First-principles data

crystal; space group; system; method; remark; result; experimental value
MgCo6Ge6; P6/mmm; +2.4% uniaxial strain along [11-20]; GGA-PBEsol; -; "density of states within about 0.4 eV of the Fermi energy 0.625 states/eV per atom; E_strained − E_unstrained 5.543 meV/atom; applied uniaxial stress (σ > 0 for tension) 5.970 GPa"; -
orthorhombic TiNiSi; Pnma; at 9 GPa; GGA-PBE; -; density of states within about 0.4 eV of the Fermi energy 0.515 states/eV per atom; -
Ruddlesden–Popper Co2Sr3O5Cl2; -; +1.5% strain applied along the [110] axis; LDA; -; "density of states within about 0.4 eV of the Fermi energy 0.585 states/eV per atom; degree of spin polarisation around EF -65.82 %"; -
InGaBSb3; Cm; +2% uniaxial strain along [010]; GGA-PBE; -; "density of states within about 0.4 eV of the Fermi energy 0.112 states/eV per atom; E_strained − E_unstrained 2.541 meV/atom; applied uniaxial stress (σ > 0 for tension) 1.470 GPa"; -
NbHf3N4; P-1; C2/m ordering, 42% unlike pairs; r²SCAN; -; density of states within about 0.4 eV of the Fermi energy 0.289 states/eV per atom; -
ordered W0.75Mo0.25Te2; Pm; -; LDA+SOC; -; density of states within about 0.4 eV of the Fermi energy 0.327 states/eV per atom; -
NbHfN2; P2/m; -; rSCAN; -; density of states within about 0.4 eV of the Fermi energy 0.423 states/eV per atom; -
MoRu6Si6; P6/mmm; in the Ni6MoSi6 lattice; GGA-PBEsol; -; density of states within about 0.4 eV of the Fermi energy 0.681 states/eV per atom; -
VTaSe5; Cmmm; -; GGA-PBEsol; -; density of states within about 0.4 eV of the Fermi energy 0.677 states/eV per atom; -
Ruddlesden-Popper Sr3Fe2O6; I4/mmm; +1.2% biaxial strain in the (110) plane; GGA-PBE; doubtful; "density of states within about 0.4 eV of the Fermi energy 0.332 states/eV per atom; degree of spin polarisation around EF -58.65 %"; -
calcium ferrite (CaFe2O4); Cmcm; -2% strain applied along the [001] axis; GGA-PBEsol; -; "density of states within about 0.4 eV of the Fermi energy 0.660 states/eV per atom; degree of spin polarisation around EF -32.02 %; maximum spin magnetic moment on a single atom 2.914 μ_B; applied uniaxial stress (σ > 0 for tension) -3.167 GPa"; unstrained CaFe2O4 (Pnma): ordered moment = 4 μB (for Fe, 4.2 K)
CrNbP; Pnma; -; LAK; -; "density of states within about 0.4 eV of the Fermi energy 0.410 states/eV per atom; degree of spin polarisation around EF 0.33 %; maximum spin magnetic moment on a single atom 2.182 μ_B"; -
YSc5N6; C2/m; -; LDA; -; density of states within about 0.4 eV of the Fermi energy 0.046 states/eV per atom; -
Co3Th; R-3m; -; GGA-PBEsol; -; "density of states within about 0.4 eV of the Fermi energy 1.449 states/eV per atom; degree of spin polarisation around EF -13.01 %; maximum spin magnetic moment on a single atom 0.555 μ_B"; -
ZrSiGe2S8; Immm; -; GGA-PBE; -; density of states within about 0.4 eV of the Fermi energy 0.282 states/eV per atom; -
MoZr2HfF12; R-3m; -; GGA-PBEsol; -; density of states within about 0.4 eV of the Fermi energy 0.602 states/eV per atom; -